## PtTe [R3̄m], freestanding sheet, layer count 2
r2SCAN+rVV10 results
cleavage energy E_cl: 0.66 J m-2